With PBEsol ΔSCF on HSE06 geometries, we obtain for a Si atom (bonded to 4 O at 1.53 to 1.70 Å; 1.5 Å from the defect's centre; 4.0 Å into the amorphous SiO2 from the interface) at an O dangling bond (backed by one Si) (charge -1; 5.5 Å into the amorphous SiO2 from the interface) in a stack of SiO2 on Si(001) under 1.5% biaxial tension (remark: atoms' shifts narrowly missed their lab check; one small model of the interface; the frozen core made Si's shifts 12% too large in test molecules; includes this model's interface dipole) a Si 2p binding energy shift with respect to the average in the interior of defect-free silicon of 0.93 eV, an initial-state contribution to the Si 2p core-level shift relative to the mean line position inside the defect-free Si of -1.40 eV and a screening contribution to the Si 2p binding-energy shift with respect to the average inside the silicon without the defect of 2.33 eV. With r2SCAN ΔSCF, we obtain for a Zn interstitial in Si-I (charge +2, atom: Si with 4 Si at 2.36 to 2.42 Å and 1 Zn at 2.46 Å, 2.5 Å from the defect) (remark: such values missed their lab check; one k-point can split like atoms by about 0.3 eV; the frozen core may make Si's shifts 10 to 20% too large) a Si 2p core-level binding energy shift from the defect-free crystal of 0.98 eV, an initial-state term of ΔEB(Si 2p) (defective minus perfect crystal) of 1.05 eV and a ΔEB(Si 2p) due to final-state effects (vs. the pristine host) of -0.07 eV. With PBEsol ΔSCF on HSE06 geometries, we obtain for a Si atom (bonded to 4 C at 1.80 to 1.87 Å; bonded to the added C; 3.5 Å into the 4H-SiC from the interface at the C face (000-1) of 4H-SiC) at interstitial C (charge +1; spin moment 1 μB; 5.3 Å into the 4H-SiC from the interface at the C face (000-1) of 4H-SiC) in a stack of SiO2/4H-SiC stack with (0001) and (000-1) interfaces (remark: atoms' shifts narrowly missed their lab check; one small model of the interface; the mean of any spin-split line; the frozen core made Si's shifts 12% too large in test molecules) a Si 2p binding energy shift with respect to the same atom without the defect of 0.26 eV.